Simulation summary

formula & method & remark & maximum energy along the proposed reaction path, relative to the adsorbed reactant [eV] \\
\hline
reaction Mo((CH3)3CN)Cl2* → Mo((CH3)3CN)Cl* + Cl* on Mo(110) & rev-vdW-DF2 & this method missed its lab check; a bond is so stretched that an adsorbate may be little more than its pieces; no saddle, as the path falls straight to the products; the top lies below the separated reactants or products & -0.08 \\